{"formula": "FeMn₄Ta₅(110) slab", "sg": "P4/mmm, #123", "case": "8.6 Å thick", "xc": "r2SCAN", "work function [eV]": 4.78}
{"formula": "Hf6GaBi2", "sg": "P-62m", "case": "(10-10) surface, 19.7 Å film", "xc": "TASK", "work function [eV]": 3.40}
{"formula": "Al₂Mg₂Zn₃", "case": "slab model of the (010) surface, ~10 Å thick, indexed on the ordered crystal's axes, outermost Mg replaced by Cd", "xc": "BEEF-vdW", "work function [eV]": 4.54}
{"formula": "MgHf2Zr", "sg": "P4mm", "case": "(110) surface, 6.6 Å film", "xc": "r2SCAN", "work function [eV]": 3.71}
{"formula": "Au₄In(100) slab", "sg": "I4/m, #87", "case": "6.6 Å thick", "xc": "TM", "work function [eV]": 4.63}
{"formula": "BaGaPd₂(010) slab", "sg": "Pmmn, #59", "case": "13.9 Å thick", "xc": "r2SCAN", "work function [eV]": 3.39}
{"formula": "Si₂TaTi(112̄0) slab", "sg": "R3̄m, #166", "case": "3.6 Å thick", "xc": "r2SCAN", "work function [eV]": 4.44}
{"formula": "CuNi₃(100) slab", "sg": "Imm2, #44", "case": "7.4 Å thick", "xc": "PBEsol", "work function [eV]": 4.61}
{"formula": "Ag4Zn5", "sg": "I4/mmm", "case": "(100) surface, 16.5 Å film", "xc": "OFR2", "work function [eV]": 4.14}
{"formula": "Ir₈Ru", "case": "slab model of the (110) surface, ~12 Å thick ({100} of the parent cubic lattice), outermost Ir replaced by Au", "xc": "HISS", "work function [eV]": 5.10}
{"formula": "Al₂Au₂Sr(100) slab", "sg": "P4/nmm, #129", "case": "8.9 Å thick", "xc": "r2SCAN+SOC", "work function [eV]": 3.70}
{"formula": "PdAuIn2", "sg": "P-3m1", "case": "(10-10) surface, 3.6 Å film", "xc": "r2SCAN+SOC", "remark": "doubtful", "work function [eV]": 4.12}
{"formula": "AgAuHf", "case": "slab model of the (110) surface, thickness of about 8 Å, with substitution of the outermost Ag by Cu", "xc": "HISS", "work function [eV]": 4.42}
{"formula": "CMo₃NTa(100) slab", "sg": "Imm2, #44", "case": "8.5 Å thick", "xc": "r2SCAN", "work function [eV]": 4.07}
{"formula": "AuCoHf₂(010) slab", "sg": "P2₁/m, #11", "case": "8.3 Å thick", "xc": "rMS-RPBEl", "work function [eV]": 3.90}
{"formula": "Au₄InSb₂Sn(100) slab", "sg": "I4/mmm, #139", "case": "11.3 Å thick", "xc": "HSE06", "work function [eV]": 4.52}
{"formula": "Ga₂GePd₈(010) slab", "sg": "Immm, #71", "case": "10.5 Å thick", "xc": "HSEsol", "work function [eV]": 4.95}
{"formula": "AsMnS₄", "case": "Sn_As center in a sheet, 1-in-6 replacement", "xc": "HSE06", "work function [eV]": 5.75}
{"formula": "Co₂Fe₃Mn(010) slab", "sg": "Cmmm, #65", "case": "6.0 Å thick", "xc": "HSE06", "remark": "doubtful", "work function [eV]": 4.77}
{"formula": "CaPt₄Sn₂Y(112̄0) slab", "sg": "P6̄m2, #187", "case": "4.5 Å thick", "xc": "r2SCAN+SOC", "work function [eV]": 3.75}
{"formula": "CuIr₂Sc₃(110) slab", "sg": "P4/mmm, #123", "case": "6.7 Å thick", "xc": "r2SCAN+D3(BJ)+SOC", "work function [eV]": 3.95}
{"formula": "CuNiO₂(100) slab", "sg": "C2/m, #12", "case": "4.8 Å thick", "xc": "PBEsol", "work function [eV]": 4.97}
{"formula": "RuV₅W₄", "case": "slab model of the (101) surface, approximately 9 Å thick, {510} in cubic notation", "xc": "MS-PBEl", "work function [eV]": 3.74}
{"formula": "ReSeTe(001) slab", "sg": "F4̄3m, #216", "case": "15.3 Å thick", "xc": "HSE06", "work function [eV]": 4.68}
{"formula": "CoPtNiSi3", "sg": "R3m", "case": "(11-20) surface, 7.4 Å film", "xc": "r2SCAN+rVV10", "remark": "doubtful: the cells may differ in a second way, such as a distortion that only some of them made, so their differences needn't come from the stated change", "work function [eV]": 4.95}
{"formula": "HfMgZn₂(110) slab", "sg": "Fm3̄m, #225", "case": "9.1 Å thick", "xc": "r2SCAN", "work function [eV]": 4.41}
{"formula": "CaNbO3", "sg": "R3c", "case": "(11-20) surface, 11.1 Å film", "xc": "HSE06", "work function [eV]": 3.17}
{"formula": "purple plague (Al₂Au)", "sg": "Fm3̄m, #225", "case": "(311)-oriented surface, 9.1 Å thick", "xc": "vdW-DF2", "work function [eV]": 4.83}
{"formula": "IrMgRuSn(110) slab", "sg": "F4̄3m, #216", "case": "6.7 Å thick", "xc": "SG4", "work function [eV]": 4.42}
{"formula": "BiCoCuSn(112̄0) slab", "sg": "P3m1, #156", "case": "4.1 Å thick", "xc": "HSE12", "work function [eV]": 4.44}
{"formula": "RhCu3Al6", "sg": "P3m1", "case": "(11-20) surface, 4.1 Å film", "xc": "HSE06", "work function [eV]": 4.65}
{"formula": "Al₃Rh₂(0001) slab", "sg": "P3̄m1, #164", "case": "10.2 Å thick", "xc": "r2SCAN+SOC", "work function [eV]": 4.56}